Calculated properties

| Crystal | Symmetry | System | Method | E_strain [meV atom⁻¹] | Direction-averaged in-plane stress σip (positive for tension) [GPa] |
|---|---|---|---|---|---|
| Li4CoZnIn2 | R3m | biaxial ε∥ = +1.6%, (10-10) plane | CHGNet 0.3.0 (machine-learned potential) | 1.352 | 0.874 |
| Na2TaNbO6 | P4/m | +1% biaxial strain in the (001) plane | PET-OMAD-S (machine-learned potential) | 1.993 | 2.622 |
| Ta2VN3 | P-6 | biaxial ε∥ = -0.75%, (0001) plane | LAK | 3.050 | -5.110 |
| Sn2SeTe | Amm2 | +3% biaxial strain in the (001) plane, other dimensions held | DFT (LDA) | 19.49 | 3.461 |